Relaxed structures from a DFT study of these cases:
- bis(ethylcyclopentadienyl)ruthenium adsorbed on bare TiC(100)
- the reaction Ru(EtCp)2 → C14H17Ru* + H* (by C-H scission; Ru(EtCp)2 = bis(ethylcyclopentadienyl)ruthenium) on bare TiC(100)
- the reaction Ru(EtCp)2 → Ru(EtCp)* + EtCp* (Ru(EtCp)2 = bis(ethylcyclopentadienyl)ruthenium) on bare TiC(100)

They can include metastable forms and reference structures, such as a clean host or a free molecule. Learned potentials proposed many of the starting structures, and made any amorphous part.

A slab (C66H18RuTi52), relaxed in r2SCAN+rVV10 with the first 52 atoms held:
137
Lattice="11.0156 0 0 0 11.0156 0 0 0 27.5" pbc="T T F"
C 0 0 6
Ti 2.118 0.424 6
C 4.237 0.847 6
Ti 6.355 1.271 6
C 8.474 1.695 6
Ti 10.592 2.118 6
C 1.695 2.542 6
Ti 3.813 2.966 6
C 5.932 3.389 6
Ti 8.05 3.813 6
C 10.168 4.237 6
Ti 1.271 4.66 6
C 3.389 5.084 6
Ti 5.508 5.508 6
C 7.626 5.932 6
Ti 9.745 6.355 6
C 0.847 6.779 6
Ti 2.966 7.203 6
C 5.084 7.626 6
Ti 7.203 8.05 6
C 9.321 8.474 6
Ti 0.424 8.897 6
C 2.542 9.321 6
Ti 4.66 9.745 6
C 6.779 10.168 6
Ti 8.897 10.592 6
Ti 0 0 8.16
C 2.118 0.424 8.16
Ti 4.237 0.847 8.16
C 6.355 1.271 8.16
Ti 8.474 1.695 8.16
C 10.592 2.118 8.16
Ti 1.695 2.542 8.16
C 3.813 2.966 8.16
Ti 5.932 3.389 8.16
C 8.05 3.813 8.16
Ti 10.168 4.237 8.16
C 1.271 4.66 8.16
Ti 3.389 5.084 8.16
C 5.508 5.508 8.16
Ti 7.626 5.932 8.16
C 9.745 6.355 8.16
Ti 0.847 6.779 8.16
C 2.966 7.203 8.16
Ti 5.084 7.626 8.16
C 7.203 8.05 8.16
Ti 9.321 8.474 8.16
C 0.424 8.897 8.16
Ti 2.542 9.321 8.16
C 4.66 9.745 8.16
Ti 6.779 10.168 8.16
C 8.897 10.592 8.16
C 0 0.001 10.319
Ti 2.119 0.423 10.298
C 4.237 0.847 10.32
Ti 6.356 1.271 10.297
C 8.474 1.695 10.321
Ti 10.592 2.119 10.297
C 1.695 2.541 10.319
Ti 3.814 2.966 10.297
C 5.933 3.389 10.319
Ti 8.05 3.813 10.297
C 10.168 4.236 10.32
Ti 1.271 4.664 10.302
C 3.389 5.084 10.321
Ti 5.508 5.508 10.297
C 7.625 5.931 10.317
Ti 9.746 6.356 10.301
C 0.848 6.779 10.322
Ti 2.961 7.202 10.303
C 5.084 7.626 10.32
Ti 7.202 8.051 10.296
C 9.32 8.475 10.319
Ti 0.426 8.894 10.301
C 2.542 9.32 10.321
Ti 4.659 9.744 10.299
C 6.779 10.168 10.32
Ti 8.897 10.592 10.297
Ti 0 0 12.396
Ti 4.238 0.849 12.398
Ti 8.474 1.695 12.401
Ti 1.696 2.542 12.395
Ti 5.934 3.389 12.397
Ti 10.166 4.238 12.398
Ti 3.393 5.08 12.401
Ti 7.627 5.933 12.396
Ti 0.84 6.779 12.428
Ti 5.085 7.625 12.397
Ti 9.318 8.473 12.396
Ti 2.543 9.324 12.406
Ti 6.778 10.168 12.4
C 2.119 0.425 12.504
C 6.356 1.271 12.504
C 10.593 2.12 12.507
C 3.816 2.963 12.501
C 8.051 3.813 12.505
C 1.276 4.654 12.495
C 5.511 5.507 12.501
C 9.734 6.357 12.483
C 2.971 7.201 12.507
C 7.202 8.051 12.503
C 0.421 8.9 12.494
C 4.662 9.745 12.504
C 8.898 10.593 12.505
H 1.629 6.663 14.714
H 2.442 8.773 14.83
H 0.048 4.511 15.139
H 0.095 9.712 15.148
H 4.759 4.769 15.285
H 2.986 4.851 15.345
C 0.689 6.658 15.262
C 10.89 5.507 15.525
H 2.413 10.377 15.59
C 2.127 9.333 15.722
C 3.89 4.688 15.941
C 0.146 7.776 15.984
C 0.631 9.19 15.954
H 3.851 3.662 16.313
C 9.83 5.911 16.389
H 2.696 8.91 16.552
H 4.113 6.708 16.66
C 9.999 7.301 16.671
H 9.042 5.276 16.765
H 0.346 9.685 16.887
C 3.975 5.704 17.075
H 9.36 7.902 17.301
Ru 0.747 6.198 17.375
H 4.871 5.497 17.674
H 1.997 3.625 17.896
C 2.783 5.723 17.981
C 1.923 4.622 18.301
C 2.317 6.851 18.733
H 2.763 7.835 18.726
C 0.933 5.072 19.229
C 1.178 6.453 19.497
H 0.142 4.473 19.652
H 0.606 7.082 20.162

A slab (C66H18RuTi52), relaxed in r2SCAN+rVV10 with the first 52 atoms held:
137
Lattice="11.0156 0 0 0 11.0156 0 0 0 27.5" pbc="T T F"
C 0 0 6
Ti 2.118 0.424 6
C 4.237 0.847 6
Ti 6.355 1.271 6
C 8.474 1.695 6
Ti 10.592 2.118 6
C 1.695 2.542 6
Ti 3.813 2.966 6
C 5.932 3.389 6
Ti 8.05 3.813 6
C 10.168 4.237 6
Ti 1.271 4.66 6
C 3.389 5.084 6
Ti 5.508 5.508 6
C 7.626 5.932 6
Ti 9.745 6.355 6
C 0.847 6.779 6
Ti 2.966 7.203 6
C 5.084 7.626 6
Ti 7.203 8.05 6
C 9.321 8.474 6
Ti 0.424 8.897 6
C 2.542 9.321 6
Ti 4.66 9.745 6
C 6.779 10.168 6
Ti 8.897 10.592 6
Ti 0 0 8.16
C 2.118 0.424 8.16
Ti 4.237 0.847 8.16
C 6.355 1.271 8.16
Ti 8.474 1.695 8.16
C 10.592 2.118 8.16
Ti 1.695 2.542 8.16
C 3.813 2.966 8.16
Ti 5.932 3.389 8.16
C 8.05 3.813 8.16
Ti 10.168 4.237 8.16
C 1.271 4.66 8.16
Ti 3.389 5.084 8.16
C 5.508 5.508 8.16
Ti 7.626 5.932 8.16
C 9.745 6.355 8.16
Ti 0.847 6.779 8.16
C 2.966 7.203 8.16
Ti 5.084 7.626 8.16
C 7.203 8.05 8.16
Ti 9.321 8.474 8.16
C 0.424 8.897 8.16
Ti 2.542 9.321 8.16
C 4.66 9.745 8.16
Ti 6.779 10.168 8.16
C 8.897 10.592 8.16
C 0 0 10.319
Ti 2.117 0.426 10.301
C 4.237 0.846 10.318
Ti 6.357 1.27 10.295
C 8.473 1.694 10.318
Ti 10.594 2.12 10.299
C 1.694 2.543 10.32
Ti 3.809 2.967 10.301
C 5.933 3.39 10.318
Ti 8.05 3.814 10.297
C 10.168 4.237 10.32
Ti 1.273 4.658 10.302
C 3.389 5.085 10.321
Ti 5.506 5.508 10.298
C 7.626 5.932 10.32
Ti 9.744 6.355 10.297
C 0.848 6.78 10.32
Ti 2.966 7.203 10.301
C 5.084 7.626 10.321
Ti 7.203 8.05 10.297
C 9.321 8.473 10.32
Ti 0.426 8.897 10.298
C 2.542 9.321 10.322
Ti 4.659 9.744 10.298
C 6.78 10.168 10.319
Ti 8.897 10.591 10.296
Ti 11.013 -0.001 12.392
Ti 4.241 0.847 12.389
Ti 8.475 1.695 12.397
Ti 1.689 2.544 12.422
Ti 5.933 3.387 12.392
Ti 10.167 4.238 12.4
Ti 3.391 5.086 12.412
Ti 7.625 5.931 12.4
Ti 0.845 6.779 12.397
Ti 5.086 7.627 12.398
Ti 9.321 8.473 12.4
Ti 2.542 9.324 12.41
Ti 6.779 10.168 12.399
C 2.119 0.422 12.5
C 6.356 1.27 12.503
C 10.586 2.116 12.495
C 3.822 2.96 12.491
C 8.05 3.813 12.503
C 1.266 4.666 12.496
C 5.51 5.507 12.505
C 9.744 6.356 12.503
C 2.967 7.204 12.507
C 7.202 8.049 12.505
C 0.421 8.898 12.505
C 4.664 9.745 12.502
C 8.898 10.592 12.504
H 2.334 2.054 14.562
H 2.88 5.408 14.819
H 4.036 4.081 15.025
H 3.06 8.956 15.013
C 1.753 2.584 15.315
H 1.997 10.351 15.335
H 4.412 10.984 15.546
C 3.289 4.684 15.55
H 0.042 1.184 15.701
C 2.723 9.666 15.778
C 0.591 2.074 15.974
C 2.168 3.791 15.975
H 4.771 6.079 16.272
C 3.912 10.428 16.347
H 2.21 9.078 16.543
C 3.952 5.476 16.669
H 4.655 9.71 16.718
C 0.274 2.965 17.04
C 1.24 4.018 17.04
H 3.246 6.152 17.154
H 5.177 1.908 17.289
Ru 2.267 2.105 17.355
H 4.352 4.801 17.428
C 3.571 0.357 17.458
H 10.464 2.865 17.727
H 1.266 4.845 17.733
C 4.312 1.533 17.817
C 2.519 0.217 18.421
H 1.776 10.45 18.433
C 3.72 2.107 18.983
C 2.607 1.293 19.355
H 4.055 2.995 19.497
H 1.952 1.459 20.196

A slab (C66H18RuTi52), relaxed in r2SCAN+rVV10 with the first 52 atoms held:
137
Lattice="11.0156 0 0 0 11.0156 0 0 0 27.5" pbc="T T F"
C 0 0 6
Ti 2.118 0.424 6
C 4.237 0.847 6
Ti 6.355 1.271 6
C 8.474 1.695 6
Ti 10.592 2.118 6
C 1.695 2.542 6
Ti 3.813 2.966 6
C 5.932 3.389 6
Ti 8.05 3.813 6
C 10.168 4.237 6
Ti 1.271 4.66 6
C 3.389 5.084 6
Ti 5.508 5.508 6
C 7.626 5.932 6
Ti 9.745 6.355 6
C 0.847 6.779 6
Ti 2.966 7.203 6
C 5.084 7.626 6
Ti 7.203 8.05 6
C 9.321 8.474 6
Ti 0.424 8.897 6
C 2.542 9.321 6
Ti 4.66 9.745 6
C 6.779 10.168 6
Ti 8.897 10.592 6
Ti 0 0 8.16
C 2.118 0.424 8.16
Ti 4.237 0.847 8.16
C 6.355 1.271 8.16
Ti 8.474 1.695 8.16
C 10.592 2.118 8.16
Ti 1.695 2.542 8.16
C 3.813 2.966 8.16
Ti 5.932 3.389 8.16
C 8.05 3.813 8.16
Ti 10.168 4.237 8.16
C 1.271 4.66 8.16
Ti 3.389 5.084 8.16
C 5.508 5.508 8.16
Ti 7.626 5.932 8.16
C 9.745 6.355 8.16
Ti 0.847 6.779 8.16
C 2.966 7.203 8.16
Ti 5.084 7.626 8.16
C 7.203 8.05 8.16
Ti 9.321 8.474 8.16
C 0.424 8.897 8.16
Ti 2.542 9.321 8.16
C 4.66 9.745 8.16
Ti 6.779 10.168 8.16
C 8.897 10.592 8.16
C 0 0 10.32
Ti 2.118 0.424 10.297
C 4.237 0.847 10.321
Ti 6.356 1.27 10.298
C 8.473 1.696 10.32
Ti 10.592 2.119 10.297
C 1.695 2.542 10.32
Ti 3.814 2.966 10.298
C 5.932 3.39 10.321
Ti 8.049 3.815 10.299
C 10.168 4.236 10.319
Ti 1.272 4.66 10.296
C 3.39 5.084 10.32
Ti 5.509 5.508 10.298
C 7.626 5.93 10.321
Ti 9.743 6.357 10.3
C 0.848 6.779 10.319
Ti 2.967 7.203 10.297
C 5.082 7.626 10.316
Ti 7.205 8.05 10.301
C 9.323 8.475 10.322
Ti 0.42 8.897 10.299
C 2.541 9.322 10.32
Ti 4.661 9.745 10.297
C 6.779 10.17 10.319
Ti 8.898 10.59 10.3
Ti 0 0.002 12.396
Ti 4.237 0.847 12.4
Ti 8.475 1.695 12.398
Ti 1.695 2.542 12.399
Ti 5.932 3.39 12.399
Ti 10.169 4.238 12.396
Ti 3.39 5.084 12.398
Ti 7.625 5.936 12.408
Ti 0.848 6.778 12.394
Ti 5.084 7.628 12.394
Ti 9.318 8.473 12.419
Ti 2.54 9.321 12.397
Ti 6.78 10.165 12.402
C 2.118 0.424 12.504
C 6.356 1.271 12.508
C 10.593 2.119 12.502
C 3.814 2.966 12.505
C 8.05 3.814 12.51
C 1.272 4.661 12.504
C 5.508 5.508 12.505
C 9.75 6.35 12.492
C 2.963 7.202 12.501
C 7.198 8.051 12.468
C 0.423 8.898 12.51
C 4.66 9.746 12.505
C 8.899 10.598 12.5
H 4.686 7.749 14.763
H 9.866 6.979 15.427
H 5.093 5.401 15.476
C 8.904 7.459 15.509
C 8.662 8.869 15.535
H 9.409 9.645 15.492
H 7.492 5.723 15.619
C 7.64 6.794 15.603
C 6.609 7.786 15.702
C 7.249 9.066 15.658
H 6.745 10.022 15.703
C 5.135 7.547 15.754
H 3.649 6.056 16.247
C 4.735 6.147 16.19
H 4.673 8.3 16.401
H 5.157 5.912 17.169
Ru 7.963 7.984 17.407
H 5.284 9.992 17.94
H 4.875 7.682 18.951
C 4.988 9.838 18.98
H 3.904 9.943 19.049
H 9.671 6.307 19.086
C 8.934 7.093 19.146
C 9.197 8.496 19.131
H 10.168 8.96 19.054
C 7.52 6.916 19.248
C 7.946 9.179 19.225
H 7.815 10.25 19.231
H 7.002 5.97 19.284
C 6.897 8.205 19.3
C 5.434 8.466 19.471
H 5.435 10.637 19.574
H 5.179 8.363 20.533

A slab (C66H18RuTi52), relaxed in r2SCAN+rVV10 with the first 52 atoms held:
137
Lattice="11.0156 0 0 0 11.0156 0 0 0 27.5" pbc="T T F"
C 0 0 6
Ti 2.118 0.424 6
C 4.237 0.847 6
Ti 6.355 1.271 6
C 8.474 1.695 6
Ti 10.592 2.118 6
C 1.695 2.542 6
Ti 3.813 2.966 6
C 5.932 3.389 6
Ti 8.05 3.813 6
C 10.168 4.237 6
Ti 1.271 4.66 6
C 3.389 5.084 6
Ti 5.508 5.508 6
C 7.626 5.932 6
Ti 9.745 6.355 6
C 0.847 6.779 6
Ti 2.966 7.203 6
C 5.084 7.626 6
Ti 7.203 8.05 6
C 9.321 8.474 6
Ti 0.424 8.897 6
C 2.542 9.321 6
Ti 4.66 9.745 6
C 6.779 10.168 6
Ti 8.897 10.592 6
Ti 0 0 8.16
C 2.118 0.424 8.16
Ti 4.237 0.847 8.16
C 6.355 1.271 8.16
Ti 8.474 1.695 8.16
C 10.592 2.118 8.16
Ti 1.695 2.542 8.16
C 3.813 2.966 8.16
Ti 5.932 3.389 8.16
C 8.05 3.813 8.16
Ti 10.168 4.237 8.16
C 1.271 4.66 8.16
Ti 3.389 5.084 8.16
C 5.508 5.508 8.16
Ti 7.626 5.932 8.16
C 9.745 6.355 8.16
Ti 0.847 6.779 8.16
C 2.966 7.203 8.16
Ti 5.084 7.626 8.16
C 7.203 8.05 8.16
Ti 9.321 8.474 8.16
C 0.424 8.897 8.16
Ti 2.542 9.321 8.16
C 4.66 9.745 8.16
Ti 6.779 10.168 8.16
C 8.897 10.592 8.16
Ti 2.122 0.422 10.302
C 4.238 0.846 10.318
Ti 6.354 1.271 10.296
C 8.472 1.694 10.319
Ti 10.591 2.123 10.292
C 1.694 2.545 10.319
Ti 3.815 2.967 10.294
C 5.932 3.388 10.318
Ti 8.048 3.812 10.295
C 10.168 4.233 10.319
Ti 1.272 4.655 10.292
C 3.39 5.081 10.316
Ti 5.509 5.506 10.293
C 7.624 5.929 10.318
Ti 9.744 6.354 10.302
C 0.846 6.783 10.334
Ti 2.965 7.204 10.303
C 5.087 7.626 10.319
Ti 7.197 8.048 10.292
C 9.324 8.474 10.329
Ti 0.429 8.909 10.31
C 2.539 9.32 10.328
Ti 4.661 9.744 10.296
C 6.777 10.167 10.32
Ti 8.894 10.592 10.299
C 0.001 11.012 10.32
Ti 11.006 0.033 12.393
Ti 4.238 0.852 12.392
Ti 8.468 1.693 12.396
Ti 1.7 2.539 12.395
Ti 5.931 3.387 12.398
Ti 10.162 4.232 12.396
Ti 3.395 5.081 12.39
Ti 7.623 5.923 12.394
Ti 0.851 6.732 12.403
Ti 5.086 7.618 12.393
Ti 9.282 8.461 12.394
Ti 2.571 9.316 12.431
Ti 6.776 10.171 12.397
C 2.132 0.444 12.489
C 6.354 1.271 12.502
C 10.59 2.117 12.502
C 3.816 2.966 12.501
C 8.048 3.81 12.502
C 1.271 4.661 12.511
C 5.508 5.505 12.504
C 9.737 6.34 12.488
C 2.977 7.188 12.479
C 7.204 8.045 12.509
C 4.663 9.742 12.51
C 8.885 10.594 12.5
C 0.425 8.917 12.594
C 0.505 9.379 14.212
H 0.178 10.44 14.366
H 2.703 9.804 14.812
H 9.581 8.39 14.943
C 1.836 9.155 14.912
C 10.664 8.45 15.038
H 3.226 6.281 15.065
H 4.592 8.361 15.16
C 0.484 7.383 15.506
C 1.851 7.826 15.468
H 0.148 6.425 15.878
C 3.041 7.013 15.864
C 4.306 7.832 16.076
H 5.139 7.192 16.367
Ru 0.71 9.133 16.746
H 2.801 6.434 16.76
H 4.16 8.589 16.85
H 0.726 0.899 17.675
H 9.467 10.503 18.012
C 0.655 10.907 18.054
C 10.467 10.157 18.226
H 1.066 6.092 18.321
C 1.747 10.076 18.446
H 2.79 10.353 18.432
C 10.817 8.873 18.738
H 2.999 7.646 18.913
C 1.229 8.809 18.865
H 10.125 8.079 18.97
C 1.347 6.325 19.349
C 2.035 7.682 19.429
H 2.005 5.536 19.715
H 0.44 6.304 19.955
H 2.265 7.907 20.478

A slab (C66H18RuTi52), relaxed in r2SCAN+rVV10 with the first 52 atoms held:
137
Lattice="11.0156 0 0 0 11.0156 0 0 0 27.5" pbc="T T F"
C 0 0 6
Ti 2.118 0.424 6
C 4.237 0.847 6
Ti 6.355 1.271 6
C 8.474 1.695 6
Ti 10.592 2.118 6
C 1.695 2.542 6
Ti 3.813 2.966 6
C 5.932 3.389 6
Ti 8.05 3.813 6
C 10.168 4.237 6
Ti 1.271 4.66 6
C 3.389 5.084 6
Ti 5.508 5.508 6
C 7.626 5.932 6
Ti 9.745 6.355 6
C 0.847 6.779 6
Ti 2.966 7.203 6
C 5.084 7.626 6
Ti 7.203 8.05 6
C 9.321 8.474 6
Ti 0.424 8.897 6
C 2.542 9.321 6
Ti 4.66 9.745 6
C 6.779 10.168 6
Ti 8.897 10.592 6
Ti 0 0 8.16
C 2.118 0.424 8.16
Ti 4.237 0.847 8.16
C 6.355 1.271 8.16
Ti 8.474 1.695 8.16
C 10.592 2.118 8.16
Ti 1.695 2.542 8.16
C 3.813 2.966 8.16
Ti 5.932 3.389 8.16
C 8.05 3.813 8.16
Ti 10.168 4.237 8.16
C 1.271 4.66 8.16
Ti 3.389 5.084 8.16
C 5.508 5.508 8.16
Ti 7.626 5.932 8.16
C 9.745 6.355 8.16
Ti 0.847 6.779 8.16
C 2.966 7.203 8.16
Ti 5.084 7.626 8.16
C 7.203 8.05 8.16
Ti 9.321 8.474 8.16
C 0.424 8.897 8.16
Ti 2.542 9.321 8.16
C 4.66 9.745 8.16
Ti 6.779 10.168 8.16
C 8.897 10.592 8.16
C 0.001 0 10.322
Ti 2.116 0.423 10.299
C 4.236 0.847 10.32
Ti 6.357 1.272 10.3
C 8.473 1.696 10.323
Ti 10.591 2.117 10.3
C 1.696 2.542 10.318
Ti 3.813 2.965 10.297
C 5.932 3.389 10.321
Ti 8.05 3.81 10.299
C 10.168 4.238 10.318
Ti 1.272 4.662 10.296
C 3.389 5.085 10.32
Ti 5.508 5.508 10.298
C 7.626 5.931 10.32
Ti 9.744 6.356 10.297
C 0.848 6.779 10.32
Ti 2.966 7.203 10.298
C 5.084 7.626 10.321
Ti 7.202 8.05 10.296
C 9.321 8.472 10.316
Ti 0.423 8.899 10.299
C 2.542 9.322 10.321
Ti 4.661 9.745 10.298
C 6.777 10.168 10.319
Ti 8.898 10.594 10.301
Ti 11.012 -0.001 12.414
Ti 4.237 0.848 12.399
Ti 8.474 1.691 12.418
Ti 1.694 2.543 12.394
Ti 5.93 3.389 12.398
Ti 10.17 4.238 12.392
Ti 3.389 5.085 12.4
Ti 7.626 5.93 12.397
Ti 0.847 6.78 12.399
Ti 5.085 7.627 12.399
Ti 9.319 8.474 12.395
Ti 2.542 9.321 12.399
Ti 6.781 10.169 12.398
C 2.118 0.425 12.51
C 6.352 1.271 12.503
C 10.598 2.126 12.487
C 3.814 2.967 12.503
C 8.05 3.814 12.51
C 1.271 4.661 12.505
C 5.508 5.508 12.504
C 9.745 6.353 12.501
C 2.965 7.203 12.505
C 7.201 8.05 12.504
C 0.424 8.897 12.505
C 4.661 9.745 12.506
C 8.896 10.588 12.471
H 9.115 8.13 14.751
H 10.412 2.184 15.405
H 0.489 8.3 15.441
C 9.84 1.275 15.501
H 7.717 2.002 15.53
C 8.414 1.177 15.556
H 0.41 10.709 15.565
C 10.375 10.965 15.573
C 9.376 8.549 15.741
C 9.285 10.04 15.697
H 7.075 10.404 15.75
C 8.077 10.807 15.685
H 10.718 6.919 16.207
C 10.734 8.009 16.159
H 8.589 8.162 16.396
H 0.002 8.398 17.14
Ru 9.272 0.385 17.407
H 7.008 8.971 17.941
H 0.184 1.858 19.037
H 9.24 8.29 18.964
C 7.115 8.67 18.985
C 10.329 1.226 19.12
C 8.972 1.666 19.147
H 8.634 2.689 19.084
H 6.871 7.61 19.066
H 0.184 10.18 19.222
C 10.327 10.816 19.215
H 7.058 0.519 19.298
C 8.137 0.512 19.26
C 8.971 10.363 19.306
C 8.53 8.944 19.48
H 6.377 9.224 19.567
H 8.597 8.682 20.543

A slab (C66H18RuTi52), relaxed in r2SCAN+rVV10 with the first 52 atoms held:
137
Lattice="11.0156 0 0 0 11.0156 0 0 0 27.5" pbc="T T F"
C 0 0 6
Ti 2.118 0.424 6
C 4.237 0.847 6
Ti 6.355 1.271 6
C 8.474 1.695 6
Ti 10.592 2.118 6
C 1.695 2.542 6
Ti 3.813 2.966 6
C 5.932 3.389 6
Ti 8.05 3.813 6
C 10.168 4.237 6
Ti 1.271 4.66 6
C 3.389 5.084 6
Ti 5.508 5.508 6
C 7.626 5.932 6
Ti 9.745 6.355 6
C 0.847 6.779 6
Ti 2.966 7.203 6
C 5.084 7.626 6
Ti 7.203 8.05 6
C 9.321 8.474 6
Ti 0.424 8.897 6
C 2.542 9.321 6
Ti 4.66 9.745 6
C 6.779 10.168 6
Ti 8.897 10.592 6
Ti 0 0 8.16
C 2.118 0.424 8.16
Ti 4.237 0.847 8.16
C 6.355 1.271 8.16
Ti 8.474 1.695 8.16
C 10.592 2.118 8.16
Ti 1.695 2.542 8.16
C 3.813 2.966 8.16
Ti 5.932 3.389 8.16
C 8.05 3.813 8.16
Ti 10.168 4.237 8.16
C 1.271 4.66 8.16
Ti 3.389 5.084 8.16
C 5.508 5.508 8.16
Ti 7.626 5.932 8.16
C 9.745 6.355 8.16
Ti 0.847 6.779 8.16
C 2.966 7.203 8.16
Ti 5.084 7.626 8.16
C 7.203 8.05 8.16
Ti 9.321 8.474 8.16
C 0.424 8.897 8.16
Ti 2.542 9.321 8.16
C 4.66 9.745 8.16
Ti 6.779 10.168 8.16
C 8.897 10.592 8.16
C 0 0.001 10.318
Ti 2.119 0.424 10.297
C 4.237 0.847 10.32
Ti 6.355 1.271 10.297
C 8.473 1.694 10.32
Ti 10.592 2.117 10.295
C 1.695 2.541 10.318
Ti 3.813 2.967 10.298
C 5.931 3.39 10.321
Ti 8.049 3.815 10.298
C 10.167 4.237 10.318
Ti 1.272 4.665 10.301
C 3.39 5.084 10.321
Ti 5.508 5.508 10.3
C 7.626 5.931 10.322
Ti 9.747 6.356 10.301
C 0.848 6.78 10.32
Ti 2.963 7.201 10.302
C 5.085 7.626 10.32
Ti 7.202 8.048 10.298
C 9.321 8.474 10.319
Ti 0.425 8.895 10.299
C 2.542 9.321 10.32
Ti 4.66 9.745 10.297
C 6.779 10.169 10.32
Ti 8.897 10.593 10.296
Ti 4.236 0.848 12.399
Ti 8.473 1.695 12.399
Ti 1.692 2.541 12.393
Ti 5.932 3.388 12.398
Ti 10.168 4.232 12.389
Ti 3.392 5.083 12.409
Ti 7.629 5.932 12.41
Ti 0.849 6.784 12.423
Ti 5.084 7.628 12.397
Ti 9.32 8.477 12.391
Ti 2.543 9.322 12.4
Ti 6.779 10.168 12.399
Ti 0 11.014 12.396
C 2.118 0.424 12.503
C 6.355 1.271 12.504
C 10.591 2.118 12.503
C 3.813 2.963 12.504
C 8.05 3.81 12.503
C 1.266 4.652 12.493
C 5.508 5.507 12.508
C 9.742 6.355 12.5
C 2.971 7.207 12.496
C 7.203 8.053 12.504
C 0.421 8.905 12.493
C 4.661 9.745 12.503
C 8.897 10.592 12.504
H 0.335 6.159 14.571
H 3.681 5.548 14.833
H 2.33 4.439 15.111
H 7.273 5.437 15.056
H 8.641 6.543 15.345
C 0.883 6.767 15.287
C 2.951 5.2 15.59
H 10.539 8.526 15.596
H 9.301 4.142 15.685
C 7.963 5.826 15.814
C 0.405 7.975 15.888
C 2.09 6.364 15.957
H 4.322 3.736 16.397
C 8.737 4.682 16.454
H 7.354 6.365 16.544
C 3.734 4.588 16.743
H 8.027 3.954 16.868
C 1.316 8.331 16.925
C 2.349 7.345 16.966
H 4.425 5.31 17.184
Ru 0.418 6.38 17.358
H 0.204 3.477 17.501
H 3.055 4.248 17.527
C 9.677 5.098 17.545
H 1.239 9.194 17.568
H 3.182 7.339 17.651
C 10.846 4.379 17.963
C 9.54 6.22 18.426
H 8.767 6.971 18.376
C 0.404 5.052 19.085
C 10.611 6.194 19.37
H 1.29 4.752 19.624
H 10.779 6.911 20.158

A slab (C66H18RuTi52), relaxed in r2SCAN+rVV10 with the first 52 atoms held:
137
Lattice="11.0156 0 0 0 11.0156 0 0 0 27.5" pbc="T T F"
C 0 0 6
Ti 2.118 0.424 6
C 4.237 0.847 6
Ti 6.355 1.271 6
C 8.474 1.695 6
Ti 10.592 2.118 6
C 1.695 2.542 6
Ti 3.813 2.966 6
C 5.932 3.389 6
Ti 8.05 3.813 6
C 10.168 4.237 6
Ti 1.271 4.66 6
C 3.389 5.084 6
Ti 5.508 5.508 6
C 7.626 5.932 6
Ti 9.745 6.355 6
C 0.847 6.779 6
Ti 2.966 7.203 6
C 5.084 7.626 6
Ti 7.203 8.05 6
C 9.321 8.474 6
Ti 0.424 8.897 6
C 2.542 9.321 6
Ti 4.66 9.745 6
C 6.779 10.168 6
Ti 8.897 10.592 6
Ti 0 0 8.16
C 2.118 0.424 8.16
Ti 4.237 0.847 8.16
C 6.355 1.271 8.16
Ti 8.474 1.695 8.16
C 10.592 2.118 8.16
Ti 1.695 2.542 8.16
C 3.813 2.966 8.16
Ti 5.932 3.389 8.16
C 8.05 3.813 8.16
Ti 10.168 4.237 8.16
C 1.271 4.66 8.16
Ti 3.389 5.084 8.16
C 5.508 5.508 8.16
Ti 7.626 5.932 8.16
C 9.745 6.355 8.16
Ti 0.847 6.779 8.16
C 2.966 7.203 8.16
Ti 5.084 7.626 8.16
C 7.203 8.05 8.16
Ti 9.321 8.474 8.16
C 0.424 8.897 8.16
Ti 2.542 9.321 8.16
C 4.66 9.745 8.16
Ti 6.779 10.168 8.16
C 8.897 10.592 8.16
C 11.014 0.007 10.312
Ti 2.117 0.413 10.299
C 4.237 0.84 10.318
Ti 6.356 1.265 10.293
C 8.476 1.692 10.315
Ti 10.597 2.112 10.296
C 1.693 2.542 10.315
Ti 3.814 2.967 10.304
C 5.931 3.392 10.331
Ti 8.05 3.815 10.306
C 10.175 4.239 10.319
Ti 1.265 4.668 10.301
C 3.392 5.082 10.33
Ti 5.51 5.508 10.267
C 7.623 5.931 10.33
Ti 9.756 6.361 10.302
C 0.844 6.778 10.321
Ti 2.957 7.207 10.318
C 5.086 7.625 10.33
Ti 7.206 8.051 10.31
C 9.319 8.473 10.316
Ti 0.427 8.894 10.308
C 2.544 9.323 10.319
Ti 4.649 9.745 10.3
C 6.778 10.172 10.318
Ti 8.9 10.594 10.293
Ti 4.226 0.839 12.394
Ti 8.487 1.69 12.392
Ti 1.693 2.53 12.391
Ti 5.944 3.325 12.419
Ti 10.177 4.228 12.396
Ti 3.333 5.073 12.411
Ti 7.695 5.944 12.419
Ti 5.07 7.684 12.414
Ti 9.337 8.495 12.418
C 0.407 8.925 12.382
Ti 6.787 10.175 12.396
Ti 0 11.006 12.413
C 2.121 0.432 12.481
C 6.357 1.271 12.506
C 10.593 2.116 12.502
C 3.798 2.938 12.492
C 8.078 3.791 12.492
C 1.275 4.66 12.516
C 5.502 5.505 12.509
C 9.743 6.343 12.497
Ti 0.839 6.806 12.477
C 2.968 7.205 12.467
C 7.229 8.08 12.493
Ti 2.51 9.322 12.473
C 4.659 9.746 12.521
C 8.894 10.6 12.493
Ru 5.605 5.542 14.337
H 1.365 6.614 14.93
C 1.008 7.642 14.931
C 1.837 8.803 15.016
H 2.924 8.803 15.062
H 9.83 7.405 15.207
C 10.691 8.059 15.16
H 2.467 0.459 15.291
H 0.815 1.035 15.323
C 1.015 9.916 15.303
H 7.369 8.332 15.447
C 10.695 9.45 15.363
H 5.686 8.805 15.567
H 9.827 10.063 15.575
C 1.482 0.26 15.722
H 8.026 5.7 15.963
H 6.55 3.455 16.147
C 6.951 5.655 16.064
C 6.07 6.784 16.088
C 6.471 8.22 16.062
C 6.172 4.466 16.169
C 4.736 6.272 16.211
H 3.835 6.868 16.238
H 3.959 4.172 16.315
C 4.8 4.846 16.258
C 1.547 0.392 17.247
H 7.009 9.818 17.427
H 1.889 1.387 17.541
C 6.722 8.766 17.469
H 0.567 0.221 17.694
H 2.235 10.67 17.666
H 7.527 8.216 17.96
H 5.828 8.68 18.089
